Calculated properties

[GGA-PBE] ferrite (Fe), substitutional cobalt impurity, 1/32 substitution: substitutional energy = -0.10 eV
[MACE-MPA-0 (machine-learned potential)] tetragonal WSi2 in I4/mmm, Cr substituting for W, under -1.2% of biaxial strain in the (001) plane, 1 in 9: substitutional energy = 0.28 eV
[LAK] InTe in P6_3/mmc, lead-on-indium substitution, biaxial ε_∥ = -1.2% on (0001), doping level 1/16 (remark: doubtful: it includes the strain energy of another functional's geometry): substitutional energy = 1.24 eV
[PET-MAD-S 1.6 (machine-learned potential)] Cu3SSe2 in Cmcm, P substituting for Se, 1 in 12: substitutional energy = 0.50 eV
[GGA-PBE] Mg2GeSiN4 in Pc, S substituting for N (site 3 of 4), 1 in 16 (remark: doubtful): substitutional energy = 3.20 eV
[r²SCAN] Ca2NCl in R-3m, Si substituting for N, 1 in 7: substitutional energy = 4.29 eV
[PBE+D3(BJ)] Ga4Se3S in P3m1, Zn substituting for Ga (site 3 of 4), 1 in 16 (remark: doubtful): substitutional energy = 0.73 eV
[GGA-PBE] AlNi4As3 in P-6m2, mercury-on-aluminum substitution, 1/4 substitution (remark: doubtful: it includes the strain energy of another functional's geometry): substitutional energy = 1.77 eV
[GGA-PBEsol] Ga2AlNAs2 in Imm2, Sn substituting for Ga (next to 4 As), 1 in 10: substitutional energy = 1.12 eV
[GGA-PBEsol] gupeiite (Fe3Si), germanium-on-silicon substitution, 1/8 substitution: substitutional energy = 0.93 eV
[GGA-PBEsol] luzonite-type Ga0.75In0.25P, zinc-on-gallium substitution, 1/12 substitution (remark: doubtful): substitutional energy = 0.79 eV
[SevenNet-0 (machine-learned potential)] TiZrHfN3 in C2, sulfur-on-nitrogen substitution (site 3 of 3), 1/15 substitution: substitutional energy = 1.70 eV
[GGA-PBE] AlGa3In2N6 in P3m1, lead-on-indium substitution (site 2 of 2), 1/8 substitution (remark: doubtful: it includes the strain energy of another functional's geometry): substitutional energy = 2.20 eV
[GGA-PBE] rock-salt NaCl, sulfur-on-chlorine substitution, 1/16 substitution: substitutional energy = 3.52 eV
[PBE+D3(BJ)] ordered Hf0.5Zr0.5Br4 in P2, tellurium-on-bromine substitution (site 2 of 4), 1/32 substitution: substitutional energy = 2.81 eV
[r²SCAN+rVV10] Al5Ni2 in P6_3/mmc, platinum-on-nickel substitution (9-fold site), 1/8 substitution (remark: doubtful: it includes the strain energy of another functional's geometry): substitutional energy = -0.71 eV
[GGA-PBE] chalcopyrite AlCuTe2, mercury-on-aluminum substitution, 1/8 substitution: substitutional energy = 1.07 eV
[r²SCAN] Mo4NbTaP6 in Cm, sulfur-on-phosphorus substitution (site 2 of 3), 1/12 substitution: substitutional energy = 0.28 eV
[GGA-PBEsol] B2PN in P-4m2, oxygen-on-phosphorus substitution, 1/8 substitution (remark: doubtful: it includes the strain energy of another functional's geometry): substitutional energy = -2.57 eV
[RPBE+D3] InGa2Al3As6 in Pm, Pb substituting for Ga (site 1 of 2), 1 in 4 (remark: doubtful: it includes the strain energy of another functional's geometry): substitutional energy = 1.46 eV
[GGA-PBEsol] NbSi4C5 in Cm, phosphorus-on-carbon substitution (next to 4 Si), 1/25 substitution: substitutional energy = 0.79 eV
[PET-MAD-S 1.6 (machine-learned potential)] Be2Si2As3P in Pm, gallium-on-silicon substitution (next to 2 As and 2 P), 1/8 substitution: substitutional energy = -0.49 eV
[r²SCAN+D4] Al2In5P7 in Cm, silicon-on-aluminum substitution (site 1 of 2), 1/6 substitution (remark: doubtful: it includes the strain energy of another functional's geometry): substitutional energy = 2.21 eV
[GGA-PBE] Pb2CdS2Se in P3m1, Ga substituting for Cd, 1 in 4 (remark: doubtful): substitutional energy = 0.59 eV